DFT results

AuPd₁₄Y [No. 123]; r²SCAN; ε″ (interband, 3 eV) 10; ε″ (interband, 5 eV) 5.7
NpCu2Ge2 [I4/mmm]; r²SCAN; ε″ (interband, 3 eV) 14; ε″ (interband, 5 eV) 11
Rh₂FeTi [No. 123]; r²SCAN; ε″ (interband, 3 eV) 32; ε″ (interband, 5 eV) 8.1
CuCaSb [No. 187]; r²SCAN; ε″ (interband, 3 eV) 10; ε″ (interband, 5 eV) 6.8
Fe₃ScGe₂ [No. 191]; r²SCAN; ε″ (interband, 3 eV) 12; ε″ (interband, 5 eV) 9.7
Sn₃NiCa₂ [No. 8]; r²SCAN; ε″ (interband, 3 eV) 15; ε″ (interband, 5 eV) 5.9
InHg₂AgSe₄ [No. 121]; r2SCAN+rVV10; ε″ (interband, 3 eV) 5.9; ε″ (interband, 5 eV) 8.6
ZnPtCa₂ [No. 123]; r²SCAN; ε″ (interband, 3 eV) 4.8; ε″ (interband, 5 eV) 3.8
NiSiAsO [No. 129]; r²SCAN; ε″ (interband, 0.5 eV) 13; ε″ (interband, 0.75 eV) 17; ε″ (interband, 1 eV) 17; ε″ (interband, 1.25 eV) 15; ε″ (interband, 1.5 eV) 16; ε″ (interband, 2 eV) 16
Hf6AuGa [Pm-3]; r²SCAN; ε″ (interband, 0.5 eV) 62; ε″ (interband, 0.75 eV) 66; ε″ (interband, 1 eV) 51; ε″ (interband, 1.25 eV) 39; ε″ (interband, 1.5 eV) 39; ε″ (interband, 2 eV) 29
Ga₃PdMg₃ [No. 12]; r²SCAN; ε″ (interband, 3 eV) 13; ε″ (interband, 5 eV) 4.3
Ba2PdPt4In3 [P-4m2]; r²SCAN; ε″ (interband, 0.5 eV) 64; ε″ (interband, 0.75 eV) 54; ε″ (interband, 1 eV) 30; ε″ (interband, 1.25 eV) 20; ε″ (interband, 1.5 eV) 14; ε″ (interband, 2 eV) 12
Zn₄Pd₄Y₃ [No. 71]; r²SCAN; ε″ (interband, 0.5 eV) 113; ε″ (interband, 0.75 eV) 82; ε″ (interband, 1 eV) 45; ε″ (interband, 1.25 eV) 34; ε″ (interband, 1.5 eV) 25; ε″ (interband, 2 eV) 14
Zn₃Ta₄ [No. 191]; r²SCAN; ε″ (interband, 3 eV) 13; ε″ (interband, 5 eV) 10
Ag₅TeO₆ [No. 12]; r²SCAN; ε″ (interband, 3 eV) 2.5; ε″ (interband, 5 eV) 3.0
Pd₂Ru₃Nb₃ [No. 47]; r²SCAN; ε″ (interband, 0.5 eV) 86; ε″ (interband, 0.75 eV) 61; ε″ (interband, 1 eV) 48; ε″ (interband, 1.25 eV) 44; ε″ (interband, 1.5 eV) 40; ε″ (interband, 2 eV) 38
SnPtTi₆ [No. 200]; r²SCAN; ε″ (interband, 3 eV) 13; ε″ (interband, 5 eV) 8.2
Ga₂AgRhSc₄ [No. 166]; r²SCAN; ε″ (interband, 0.5 eV) 72; ε″ (interband, 0.75 eV) 27; ε″ (interband, 1 eV) 16; ε″ (interband, 1.25 eV) 13; ε″ (interband, 1.5 eV) 12; ε″ (interband, 2 eV) 12
Zr4Rh3Ge [Pm]; r²SCAN; ε″ (interband, 0.5 eV) 73; ε″ (interband, 0.75 eV) 53; ε″ (interband, 1 eV) 43; ε″ (interband, 1.25 eV) 36; ε″ (interband, 1.5 eV) 32; ε″ (interband, 2 eV) 24
IrMgLa [No. 189]; r²SCAN; ε″ (interband, 3 eV) 15; ε″ (interband, 5 eV) 7.7
AgBa₃As₄ [No. 71]; r2SCAN+rVV10; ε″ (interband, 3 eV) 8.1; ε″ (interband, 5 eV) 6.7
Y3SeS2 [Immm]; r²SCAN; ε″ (interband, 0.5 eV) 83; ε″ (interband, 0.75 eV) 17; ε″ (interband, 1 eV) 6.9; ε″ (interband, 1.25 eV) 4.0; ε″ (interband, 1.5 eV) 2.7; ε″ (interband, 2 eV) 1.7
BiAgZr₆ [No. 69]; r²SCAN; ε″ (interband, 3 eV) 16; ε″ (interband, 5 eV) 9.8
PbCdLi₂ [No. 225]; r²SCAN; ε″ (interband, 0.5 eV) 29; ε″ (interband, 0.75 eV) 3.8; ε″ (interband, 1 eV) 2.7; ε″ (interband, 1.25 eV) 19; ε″ (interband, 1.5 eV) 37; ε″ (interband, 2 eV) 26